DFT results

monoclinic C₆H₁₄N₄O₂ [C2/c]
functional: r2SCAN+rVV10
conduction-band effective mass: 5.10 m₀

Dy3CoAlS7 [P63]
functional: r²SCAN
conduction-band effective mass: 7.20 m₀

monoclinic NaGaCl₃ [P2₁/c]
functional: r2SCAN+rVV10
conduction-band effective mass: 3.10 m₀

IrS2Br [R-3m]
functional: r²SCAN
conduction-band effective mass: 0.58 m₀